Simulation summary

At the DFT (r2SCAN) level, La6IrO12 [#148] shows a total magnetic moment per atom of 0.00 μB per atom.